Task: estimate the r²SCAN result for B on Ga's site next to interstitial H in wurtzite GaN [P63mc] (charge +1, Cs symmetry, local vibrational mode: the 13th highest of 13, in a phonon gap).
Answer: kinetic energy distribution (KED) fraction for the most strongly contributing of 3 N atoms located 1.52 Å from the defect B 0.30, fraction of the mode's kinetic energy localized on the defect's B atom 0.19, fraction of the mode's kinetic energy on an N atom 1.52 Å from the defect's B (2nd largest fraction among 3 such atoms) 0.14 and fraction of the mode's kinetic energy on an N atom 1.52 Å from the defect's B (3rd largest fraction among 3 such atoms) 0.14

Q: What does r²SCAN give for the N-B pair (N_O–B_Si) in low quartz (silica) (charge +1, C1 symmetry, local vibrational mode: the 3rd highest of 3, shared by the defect's N and B, in a phonon gap)?
A: The fraction of the mode's kinetic energy localized on the defect's N atom is 0.41, the fraction of the mode's kinetic energy localized on the defect's B atom is 0.30, the mode kinetic energy fraction on O at 1.33 Å from the defect B atom (higher value of 2 such neighbors) is 0.08, the proportion of the vibrational mode's kinetic energy carried by an O neighbour 1.33 Å away from the B of the defect (lesser share of 2 such neighbours) is 0.07, the mode kinetic energy fraction on O at 1.34 Å from the defect's N is 0.03 and the angle between the c axis and the displacement of the defect N atom is 39 °.

Task: estimate the r²SCAN result for the O-N pair (O_i–N_i) in diamond cubic silicon (charge -1, Cs symmetry, local vibrational mode: the 3rd highest of 5, mainly a stretch of Si-N).
Answer: fraction of the mode's kinetic energy localized on the defect's N atom 0.76, squared amplitude of the normalized mass-weighted eigenvector on a Si atom 1.75 Å from the defect N 0.18, squared amplitude of the normalized mass-weighted eigenvector on a Si atom 1.74 Å from the defect N 0.04 and angle between ⟨100⟩ and the displacement of the defect N atom 8 °

Q: What does r²SCAN give for the Si-Sc pair (Si_Hf–Sc_Hf) in monoclinic hafnia [P2_1/c] (charge -1, C1 symmetry, local vibrational mode: the 2nd highest of 2, mainly a stretch of O-Si) (remark: may lie within the host's longitudinal optical band)?
A: The mode kinetic energy fraction on O at 1.67 Å from the defect's Si is 0.54, the fraction of the mode's kinetic energy localized on the defect's Si atom is 0.22 and the mode kinetic energy fraction on O at 1.70 Å from the defect's Si is 0.09.

Q: What does r²SCAN give for O on C's site next to interstitial H in 4H-SiC [P63mc] (4H polytype, charge +1, C1 symmetry, local vibrational mode: the 2nd highest of 4, a bend or wag of H across its bonds to Si and Si) (remark: the structure may be metastable in r2SCAN)?
A: The fraction of the mode's kinetic energy localized on the defect's H atom is 0.83, the fraction of the mode's kinetic energy localized on the defect's O atom is 0.07, the squared amplitude of the normalized mass-weighted eigenvector on a Si atom 1.49 Å from the defect H is 0.02 and the angle between the c axis and the displacement of the defect H atom is 46 °.

Task: estimate the r²SCAN result for the C-Al pair (C_Si–Al_Si) in beta-silicon nitride (charge -1, Cs symmetry, local vibrational mode: the 2nd highest of 2, in a phonon gap).
Answer: mode kinetic energy fraction on N at 1.45 Å from the defect's C 0.17, mode kinetic energy fraction on N at 1.58 Å from the defect's C 0.17, fraction of the mode's kinetic energy localized on the defect's C atom 0.16, kinetic energy fraction of the mode localized on a Si atom near the defect 0.13, mode kinetic energy fraction on N at 1.56 Å from the defect C atom (higher value of 2 such neighbors) 0.04 and proportion of the vibrational mode's kinetic energy carried by an N neighbour 1.56 Å away from the C of the defect (lesser share of 2 such neighbours) 0.04

Task: estimate the r²SCAN result for the H-H pair (H_i–H_i) in alpha-aluminum oxide (charge 0, Ci symmetry, local vibrational mode: the 5th highest of 5, mainly a rattling of the whole H2 molecule).
Answer: fraction of the mode's kinetic energy on the other of the two defect H atoms 0.46, proportion of the vibrational mode's kinetic energy carried by one atom of the defect's hydrogen pair 0.46 and inclination to the c axis of the motion of the other atom of the defect's hydrogen pair 77 °